Computed values

monoclinic ZrTeSe₂ [P2₁/m, monoclinic] by r2SCAN+rVV10 -> interband ε2 (3 eV) 11, interband ε2 (5 eV) 9.5
tetragonal Ag₁₂Au₃Ga [P4/mmm, tetragonal] by DFT (r2SCAN) -> interband ε2 (0.5 eV) 103, interband ε2 (0.75 eV) 36, interband ε2 (1 eV) 16, interband ε2 (1.25 eV) 10, interband ε2 (1.5 eV) 6.4, interband ε2 (2 eV) 4.2
orthorhombic ScAl [Pbam, orthorhombic] by DFT (r2SCAN) -> interband ε2 (3 eV) 13, interband ε2 (5 eV) 7.4
tetragonal NdCu₂Ge₂ [I4/mmm, tetragonal] by DFT (r2SCAN) -> interband ε2 (0.5 eV) 13, interband ε2 (0.75 eV) 15, interband ε2 (1 eV) 25, interband ε2 (1.25 eV) 26, interband ε2 (1.5 eV) 21, interband ε2 (2 eV) 16
tetragonal TiV₄Cr [P4/mmm, tetragonal] by DFT (r2SCAN) -> interband ε2 (3 eV) 23, interband ε2 (5 eV) 8.4
tetragonal Sr₂Pd₄Zn₃Al [P-4m2, tetragonal] by DFT (r2SCAN) -> interband ε2 (3 eV) 6.2, interband ε2 (5 eV) 3.8
YMgIr2Ga2 [P-3m1] by DFT (r2SCAN) -> interband ε2 (0.5 eV) 50, interband ε2 (0.75 eV) 42, interband ε2 (1 eV) 23, interband ε2 (1.25 eV) 26, interband ε2 (1.5 eV) 29, interband ε2 (2 eV) 19
rhombohedral La₂SiTe [R-3m, rhombohedral] by r2SCAN+rVV10 -> interband ε2 (3 eV) 9.9, interband ε2 (5 eV) 8.9
tetragonal Ti₂WPt [P4/mmm, tetragonal] by DFT (r2SCAN) -> interband ε2 (0.5 eV) 55, interband ε2 (0.75 eV) 45, interband ε2 (1 eV) 39, interband ε2 (1.25 eV) 40, interband ε2 (1.5 eV) 39, interband ε2 (2 eV) 27
tetragonal Cu₈Ga [I4/mmm, tetragonal] by DFT (r2SCAN) -> interband ε2 (3 eV) 7.0, interband ε2 (5 eV) 6.5
Ti4TaRh3 [P4/mmm] by DFT (r2SCAN) -> interband ε2 (3 eV) 18, interband ε2 (5 eV) 11
tetragonal Sr₂Ag₄SnSb₃ [P-4m2, tetragonal] by r2SCAN+rVV10 -> interband ε2 (0.5 eV) 62, interband ε2 (0.75 eV) 27, interband ε2 (1 eV) 19, interband ε2 (1.25 eV) 10, interband ε2 (1.5 eV) 7.9, interband ε2 (2 eV) 11